Calculated properties

Crystal & Symmetry & experiment & Functional & Result \\
\hline
defect chalcopyrite Al$_2$HgS$_4$ & - & - & r²SCAN shifted to the HSE06 gap & n(0) 2.29; electronic part of the relative permittivity (ε$_{el}$) 5.22; n at 589 nm 2.40; birefringence in the long-wavelength limit 0.057; birefringence (λ = 589 nm) 0.069; Abbe no. 14 \\
FrRa2Zn2F9 & R3m & - & r²SCAN shifted to the HSE06 gap+SOC & n(0) 1.59; electronic part of the relative permittivity (ε$_{el}$) 2.54; n at 589 nm 1.60; birefringence in the long-wavelength limit 0.005; birefringence (λ = 589 nm) 0.005; Abbe no. 86 \\
FrNdCdSe3 & Cmcm & - & r²SCAN+rVV10 shifted to the HSE06 gap & n(0) 2.33; electronic part of the relative permittivity (ε$_{el}$) 5.43; n at 589 nm 2.49; birefringence in the long-wavelength limit 0.110; birefringence (λ = 589 nm) 0.143; Abbe no. 10 \\
tetragonal AgYF$_4$ & P4/mmm & - & r²SCAN shifted to the HSE06 gap & n(0) 1.58; electronic part of the relative permittivity (ε$_{el}$) 2.48; n at 589 nm 1.59; birefringence in the long-wavelength limit 0.003; birefringence (λ = 589 nm) 0.002; Abbe no. 74 \\
orthorhombic GaInCa$_2$Te$_5$ & Cmc2$_1$ & - & r²SCAN+rVV10 shifted to the HSE06 gap & n(0) 3.13; electronic part of the relative permittivity (ε$_{el}$) 9.83; n at 589 nm 3.44; birefringence in the long-wavelength limit 0.333; birefringence (λ = 589 nm) 0.255; direct-transition absorption onset at α = 1 × 10⁴ cm⁻¹ 1.30 eV \\
tetragonal Cd$_4$CsP$_3$ & P4/mmm & - & r²SCAN+rVV10 shifted to the HSE06 gap & n(0) 3.08; electronic part of the relative permittivity (ε$_{el}$) 9.50; n at 589 nm 3.64; birefringence in the long-wavelength limit 0.067; birefringence (λ = 589 nm) 0.305; direct-transition absorption onset at α = 1 × 10⁴ cm⁻¹ 1.44 eV \\
chopinite Mg3(PO4)2 & P21/c & refractive index 1.544 (farringtonite, at 589 nm, middle principal value, natural mineral) & r²SCAN shifted to the HSE06 gap & n(0) 1.61; electronic part of the relative permittivity (ε$_{el}$) 2.59; n at 589 nm 1.62; birefringence in the long-wavelength limit 0.023; birefringence (λ = 589 nm) 0.023; Abbe no. 86 \\
CaY4Si3O13 & P63 & CaY4Si3O13 (P63/m): refractive index 1.816 (single crystal, along c, 300 K, Nd-doped) & r²SCAN shifted to the HSE06 gap & n(0) 1.80; electronic part of the relative permittivity (ε$_{el}$) 3.25; n at 589 nm 1.82; birefringence in the long-wavelength limit 0.005; birefringence (λ = 589 nm) 0.005; Abbe no. 57 \\
monoclinic PaAgTl$_2$S$_4$ & P2/m & - & r²SCAN+rVV10 shifted to the HSE06 gap & n(0) 2.95; electronic part of the relative permittivity (ε$_{el}$) 8.68; n at 589 nm 3.56; birefringence in the long-wavelength limit 0.327; birefringence (λ = 589 nm) 0.571; direct-transition absorption onset at α = 1 × 10⁴ cm⁻¹ 1.59 eV \\
KPbAsF6 & P3 & - & r²SCAN shifted to the HSE06 gap+SOC & n(0) 1.67; electronic part of the relative permittivity (ε$_{el}$) 2.79; n at 589 nm 1.69; birefringence in the long-wavelength limit 0.039; birefringence (λ = 589 nm) 0.043; Abbe no. 41 \\
La7RuBr12 & R-3 & - & r²SCAN+rVV10 shifted to the HSE06 gap & n(0) 3.31; electronic part of the relative permittivity (ε$_{el}$) 10.9; n at 589 nm 2.05; birefringence in the long-wavelength limit 1.470; birefringence (λ = 589 nm) 0.218; direct-transition absorption onset at α = 1 × 10⁴ cm⁻¹ 0.46 eV \\
monoclinic TiInCu$_3$Te$_4$ & P2$_1$/m & - & r²SCAN+rVV10 shifted to the HSE06 gap & n(0) 3.44; electronic part of the relative permittivity (ε$_{el}$) 11.8; n at 589 nm 4.77; birefringence in the long-wavelength limit 0.275; birefringence (λ = 589 nm) 1.005; direct-transition absorption onset at α = 1 × 10⁴ cm⁻¹ 1.54 eV \\
orthorhombic PaPbRbS$_4$ & Imma & - & r²SCAN+rVV10 shifted to the HSE06 gap & n(0) 2.42; electronic part of the relative permittivity (ε$_{el}$) 5.85; n at 589 nm 2.62; birefringence in the long-wavelength limit 0.056; birefringence (λ = 589 nm) 0.058; direct-transition absorption onset at α = 1 × 10⁴ cm⁻¹ 2.70 eV \\
monoclinic AlCd$_2$KF$_8$ & P2/m & - & r²SCAN shifted to the HSE06 gap & n(0) 1.46; electronic part of the relative permittivity (ε$_{el}$) 2.13; n at 589 nm 1.47; birefringence in the long-wavelength limit 0.028; birefringence (λ = 589 nm) 0.029; Abbe no. 81 \\
monoclinic CaRbPO$_4$ & P2$_1$/m & - & r²SCAN shifted to the HSE06 gap & n(0) 1.58; electronic part of the relative permittivity (ε$_{el}$) 2.51; n at 589 nm 1.60; birefringence in the long-wavelength limit 0.023; birefringence (λ = 589 nm) 0.024; Abbe no. 72 \\
monoclinic C$_{10}$H$_{10}$Ag$_3$N$_3$O$_{12}$S$_2$ & Pc & - & r²SCAN+rVV10 shifted to the HSE06 gap & n(0) 1.79; electronic part of the relative permittivity (ε$_{el}$) 3.19; n at 589 nm 1.83; birefringence in the long-wavelength limit 0.255; birefringence (λ = 589 nm) 0.290; Abbe no. 26 \\
monoclinic UK$_2$GeTe$_4$ & P2/m & - & r²SCAN+rVV10 shifted to the HSE06 gap & n(0) 2.78; electronic part of the relative permittivity (ε$_{el}$) 7.74; n at 589 nm 3.34; birefringence in the long-wavelength limit 0.410; birefringence (λ = 589 nm) 1.023; direct-transition absorption onset at α = 1 × 10⁴ cm⁻¹ 1.94 eV \\
orthorhombic PdCuSbS$_3$ & P2$_1$2$_1$2$_1$ & - & r²SCAN shifted to the HSE06 gap & n(0) 3.68; electronic part of the relative permittivity (ε$_{el}$) 13.6; n at 589 nm 4.40; birefringence in the long-wavelength limit 0.488; birefringence (λ = 589 nm) 1.317; direct-transition absorption onset at α = 1 × 10⁴ cm⁻¹ 1.54 eV \\
Na5CoO4 & Pbca & - & r²SCAN+U shifted to the HSE06 gap & n(0) 1.71; electronic part of the relative permittivity (ε$_{el}$) 2.91; n at 589 nm 1.76; birefringence in the long-wavelength limit 0.013; birefringence (λ = 589 nm) 0.008; Abbe no. 15 \\
rhombohedral KSc$_3$Cr$_2$O$_{14}$H$_6$ & R$\bar{3}$m & - & r²SCAN shifted to the HSE06 gap & n(0) 1.89; electronic part of the relative permittivity (ε$_{el}$) 3.56; n at 589 nm 1.95; birefringence in the long-wavelength limit 0.041; birefringence (λ = 589 nm) 0.045; Abbe no. 20 \\
Na2W2O7 & Cmc21 & - & r²SCAN shifted to the HSE06 gap & n(0) 2.10; electronic part of the relative permittivity (ε$_{el}$) 4.43; n at 589 nm 2.18; birefringence in the long-wavelength limit 0.066; birefringence (λ = 589 nm) 0.072; Abbe no. 20 \\
Cs2NaAsBr6 & Fm-3m & - & r²SCAN+rVV10 shifted to the HSE06 gap & n(0) 2.04; electronic part of the relative permittivity (ε$_{el}$) 4.16; n at 589 nm 2.15; Abbe no. 11; direct-transition absorption onset at α = 1 × 10⁴ cm⁻¹ 3.44 eV; theoretical absorption threshold measured from the band-gap energy 0.25 eV \\
rhombohedral NpGaIn$_2$Cl$_6$ & R3 & - & r²SCAN+rVV10 shifted to the HSE06 gap & n(0) 2.00; electronic part of the relative permittivity (ε$_{el}$) 4.01; n at 589 nm 2.07; birefringence in the long-wavelength limit 0.046; birefringence (λ = 589 nm) 0.069; Abbe no. 19 \\
monoclinic PtGeS$_3$ & C2/m & - & r²SCAN+rVV10 shifted to the HSE06 gap & n(0) 2.70; electronic part of the relative permittivity (ε$_{el}$) 7.30; n at 589 nm 2.94; birefringence in the long-wavelength limit 0.343; birefringence (λ = 589 nm) 0.294; direct-transition absorption onset at α = 1 × 10⁴ cm⁻¹ 2.49 eV \\
monoclinic UCu$_2$Ba$_2$S$_5$ & C2/m & - & r²SCAN shifted to the HSE06 gap & n(0) 2.50; electronic part of the relative permittivity (ε$_{el}$) 6.24; n at 589 nm 2.82; birefringence in the long-wavelength limit 0.200; birefringence (λ = 589 nm) 0.399; direct-transition absorption onset at α = 1 × 10⁴ cm⁻¹ 1.88 eV \\
orthorhombic iron(III) antimonate & Cmmm & - & r²SCAN+U shifted to the HSE06 gap & n(0) 2.10; electronic part of the relative permittivity (ε$_{el}$) 4.42; n at 589 nm 2.18; birefringence in the long-wavelength limit 0.136; birefringence (λ = 589 nm) 0.142; Abbe no. 18 \\
Bi2O2S & Pnnm & - & r²SCAN shifted to the HSE06 gap & n(0) 2.95; electronic part of the relative permittivity (ε$_{el}$) 8.70; n at 589 nm 3.28; birefringence in the long-wavelength limit 0.227; birefringence (λ = 589 nm) 0.325; direct-transition absorption onset at α = 1 × 10⁴ cm⁻¹ 2.62 eV \\
RbK2RuO4 & I-4 & - & r²SCAN shifted to the HSE06 gap & n(0) 1.83; electronic part of the relative permittivity (ε$_{el}$) 3.35; n at 589 nm 1.97; birefringence in the long-wavelength limit 0.192; birefringence (λ = 589 nm) 0.307; direct-transition absorption onset at α = 1 × 10⁴ cm⁻¹ 2.35 eV \\
rhombohedral SnMgLi$_2$Br$_6$ & R3 & - & r²SCAN+rVV10 shifted to the HSE06 gap & n(0) 2.04; electronic part of the relative permittivity (ε$_{el}$) 4.16; n at 589 nm 2.13; birefringence in the long-wavelength limit 0.014; birefringence (λ = 589 nm) 0.014; Abbe no. 16 \\
tetragonal silicon diselenide & I4/mcm & - & r²SCAN+rVV10 shifted to the HSE06 gap & n(0) 2.22; electronic part of the relative permittivity (ε$_{el}$) 4.94; n at 589 nm 2.32; birefringence in the long-wavelength limit 0.301; birefringence (λ = 589 nm) 0.342; direct-transition absorption onset at α = 1 × 10⁴ cm⁻¹ 3.72 eV \\
Y2NiTiO6 & P21/c & - & r²SCAN+U shifted to the HSE06 gap & n(0) 2.13; electronic part of the relative permittivity (ε$_{el}$) 4.53; n at 589 nm 2.18; birefringence in the long-wavelength limit 0.046; birefringence (λ = 589 nm) 0.051; Abbe no. 29 \\
tetragonal Cu$_2$LuGdO$_2$Te$_2$ & P4mm & - & r²SCAN shifted to the HSE06 gap & n(0) 2.84; electronic part of the relative permittivity (ε$_{el}$) 8.09; n at 589 nm 3.17; birefringence in the long-wavelength limit 0.023; birefringence (λ = 589 nm) 0.092; direct-transition absorption onset at α = 1 × 10⁴ cm⁻¹ 2.28 eV \\